Q: What does LDA (VWN) give for VWP$_2$ in Imm2?
A: The density of electronic states g(E) within roughly 0.2 eV on either side of the Fermi level is 0.520 states/eV per atom and the mean Fermi velocity ⟨v$_F$⟩ is 3.845 10⁵ m/s.

Q: What does LDA (VWN) give for HfSb2 in P4/nmm?
A: The density of electronic states g(E) within roughly 0.2 eV on either side of the Fermi level is 0.381 states/eV per atom.

Q: What does HSE give for Cr3Si-type V$_3$Ge (under uniaxial strain of +2.4% in the [110] direction, other dimensions fixed)?
A: The density of electronic states g(E) within roughly 0.2 eV on either side of the Fermi level is 0.854 states/eV per atom, the energy relative to the unstrained structure is 5.382 meV/atom and the axial stress under uniaxial loading (tensile positive) is 6.703 GPa.

Task: estimate the HSE result for Y$_2$CuPt in Fm$\bar{3}$m.
Answer: density of electronic states g(E) within roughly 0.2 eV on either side of the Fermi level 0.512 states/eV per atom and mean Fermi velocity ⟨v$_F$⟩ 6.599 10⁵ m/s

Q: What does LAK give for BaAuInGa2 in Imm2?
A: The density of electronic states g(E) within roughly 0.2 eV on either side of the Fermi level is 0.370 states/eV per atom.

Q: What does r²SCAN give for CdTi in P$\bar{6}$m2 (lattice fixed to that of MgTi)?
A: The density of electronic states g(E) within roughly 0.2 eV on either side of the Fermi level is 0.695 states/eV per atom, the Drude plasma energy ħω_p averaged over directions is 3.475 eV, the ω$_p$ (basal plane) is 4.221 eV, the direction-averaged ρλ is 19.70 10⁻¹⁶ Ω m² and the basal-plane resistivity scaling figure of merit (ρ$_{0λ}$) is 13.51 10⁻¹⁶ Ω m².

Task: estimate the r²SCAN result for TiIr in Cmmm (-0.75% (001) biaxial strain).
Answer: density of electronic states g(E) within roughly 0.2 eV on either side of the Fermi level 0.652 states/eV per atom, mean Fermi velocity ⟨v$_F$⟩ 3.773 10⁵ m/s, energy relative to the unstrained structure 2.614 meV/atom and avg. in-plane stress (+ = tension) -3.744 GPa

Task: estimate the GAM result for TiVMo$_2$O$_6$ in R3.
Answer: density of electronic states g(E) within roughly 0.2 eV on either side of the Fermi level 0.679 states/eV per atom, DOS spin polarization near E$_F$ -1.30 % and max. atomic spin moment m$_s$ 1.564 Bohr magnetons

Task: estimate the r²SCAN result for LaAu$_2$Zn$_2$ in I4/mmm (uniaxial [001] strain of +1.5%).
Answer: density of electronic states g(E) within roughly 0.2 eV on either side of the Fermi level 0.560 states/eV per atom

Q: What does GGA-PBEsol give for quaternary Heusler VFeCoSi (lattice fixed to that of VFeCoGa)?
A: The density of electronic states g(E) within roughly 0.2 eV on either side of the Fermi level is 0.546 states/eV per atom, the mean Fermi velocity ⟨v$_F$⟩ is 1.927 10⁵ m/s, the DOS spin polarization near E$_F$ is 84.05 % and the max. atomic spin moment m$_s$ is 1.089 Bohr magnetons.

Q: What does HSE give for InSnSb in P3m1 (+0.75% uniaxial strain along [0001])?
A: The density of electronic states g(E) within roughly 0.2 eV on either side of the Fermi level is 0.309 states/eV per atom and the mean Fermi velocity ⟨v$_F$⟩ is 10.34 10⁵ m/s.

Task: estimate the WC result for YPd$_2$AgGa$_2$ in P$\bar{3}$m1.
Answer: density of electronic states g(E) within roughly 0.2 eV on either side of the Fermi level 0.439 states/eV per atom

In the lab, Mn3Ge (P63/mmc) shows an ordered moment of 2 μB (hexagonal, for Mn, neutron diffraction).
Task: estimate the AM05 result for hexagonal Mn3Ge in P63/mmc.
Answer: density of electronic states g(E) within roughly 0.2 eV on either side of the Fermi level 1.084 states/eV per atom, DOS spin polarization near E$_F$ -8.83 % and max. atomic spin moment m$_s$ 3.017 Bohr magnetons

Q: What does r²SCAN give for TiRhP in P$\bar{6}$2m?
A: The density of electronic states g(E) within roughly 0.2 eV on either side of the Fermi level is 0.495 states/eV per atom.

Task: estimate the GGA-PBEsol result for YScNb$_2$Ge$_2$ in P4mm.
Answer: density of electronic states g(E) within roughly 0.2 eV on either side of the Fermi level 1.048 states/eV per atom, Drude plasma energy ħω_p averaged over directions 3.276 eV, ω$_p$ (basal plane) 3.202 eV, ħω_p,c 3.419 eV, direction-averaged ρλ 11.98 10⁻¹⁶ Ω m² and basal-plane resistivity scaling figure of merit (ρ$_{0λ}$) 12.93 10⁻¹⁶ Ω m²

Task: estimate the r²SCAN result for ordered MoSi$_{0.5}$Ge$_{0.5}$ in Cmmm.
Answer: density of electronic states g(E) within roughly 0.2 eV on either side of the Fermi level 0.772 states/eV per atom and mean Fermi velocity ⟨v$_F$⟩ 5.620 10⁵ m/s

Q: What does HSE06+D3(BJ) give for TiPt$_2$S$_2$Se$_4$ in P3m1 (at p = 2 GPa)?
A: The density of electronic states g(E) within roughly 0.2 eV on either side of the Fermi level is 0.143 states/eV per atom.

Q: What does optB86b-vdW give for In$_2$GaAs$_2$Sb in P3m1 (uniaxial [0001] strain of +1.6%)?
A: The density of electronic states g(E) within roughly 0.2 eV on either side of the Fermi level is 0.081 states/eV per atom.

Task: estimate the r²SCAN result for ordered W$_{0.5}$Mo$_{0.5}$Ru$_2$Rh in Amm2.
Answer: density of electronic states g(E) within roughly 0.2 eV on either side of the Fermi level 0.607 states/eV per atom

Q: What does r²SCAN+SOC give for ScCdGaAl in Pmmm (lattice fixed to that of ScZnGaAl)?
A: The density of electronic states g(E) within roughly 0.2 eV on either side of the Fermi level is 0.279 states/eV per atom and the mean Fermi velocity ⟨v$_F$⟩ is 8.116 10⁵ m/s.

Q: What does r²SCAN give for Ta2WIr in Fm-3m?
A: The density of electronic states g(E) within roughly 0.2 eV on either side of the Fermi level is 0.630 states/eV per atom and the mean Fermi velocity ⟨v$_F$⟩ is 4.784 10⁵ m/s.

Q: What does HSE give for TaMoPd$_2$ in Cmmm?
A: The density of electronic states g(E) within roughly 0.2 eV on either side of the Fermi level is 0.436 states/eV per atom and the mean Fermi velocity ⟨v$_F$⟩ is 5.208 10⁵ m/s.

Task: estimate the mBEEF result for Mo$_4$WRu$_3$ in P4/mmm.
Answer: density of electronic states g(E) within roughly 0.2 eV on either side of the Fermi level 1.145 states/eV per atom

Task: estimate the HSE result for Hf$_2$MoPd in P4/mmm.
Answer: density of electronic states g(E) within roughly 0.2 eV on either side of the Fermi level 0.519 states/eV per atom, mean Fermi velocity ⟨v$_F$⟩ 5.211 10⁵ m/s, G$_{VRH}$ 55.46 GPa, Young's modulus (Voigt–Reuss–Hill average) 149.0 GPa, stiffness matrix element C11 264.4 GPa and stiffness matrix element C12 126.5 GPa

Task: estimate the rev-vdW-DF2 result for VPt$_3$Zn$_2$ in P4/mmm.
Answer: density of electronic states g(E) within roughly 0.2 eV on either side of the Fermi level 0.533 states/eV per atom

Q: What does HSE12s give for Ti4RuAlC2 in P-6m2?
A: The density of electronic states g(E) within roughly 0.2 eV on either side of the Fermi level is 0.468 states/eV per atom.

Q: What does BLYP give for Sr$_2$CaMg$_3$ in P4/mmm?
A: The density of electronic states g(E) within roughly 0.2 eV on either side of the Fermi level is 0.837 states/eV per atom.

Task: estimate the GGA-PBEsol result for Hf$_2$VSSe$_5$ in P3m1.
Answer: density of electronic states g(E) within roughly 0.2 eV on either side of the Fermi level 0.266 states/eV per atom, DOS spin polarization near E$_F$ 71.28 % and max. atomic spin moment m$_s$ 1.563 Bohr magnetons

Task: estimate the GGA-PBEsol result for Ti$_2$FeIr$_2$NiAl$_2$ in P$\bar{4}$m2.
Answer: density of electronic states g(E) within roughly 0.2 eV on either side of the Fermi level 0.558 states/eV per atom, G$_{VRH}$ 92.99 GPa, Young's modulus (Voigt–Reuss–Hill average) 244.8 GPa, stiffness matrix element C11 366.4 GPa, stiffness matrix element C12 116.9 GPa and stiffness matrix element C13 184.1 GPa

Task: estimate the HSE result for TaTiB$_4$ in P6/mmm.
Answer: density of electronic states g(E) within roughly 0.2 eV on either side of the Fermi level 0.190 states/eV per atom

Q: What does r²SCAN+SOC give for Hf$_2$TaN in Cmmm (lattice fixed to that of Hf$_2$ZrN)?
A: The density of electronic states g(E) within roughly 0.2 eV on either side of the Fermi level is 0.445 states/eV per atom.

Q: What does HSE give for V$_4$WRu in Cmmm (-3% (001) biaxial strain)?
A: The density of electronic states g(E) within roughly 0.2 eV on either side of the Fermi level is 0.388 states/eV per atom, the energy relative to the unstrained structure is 34.41 meV/atom and the avg. in-plane stress (+ = tension) is -14.14 GPa.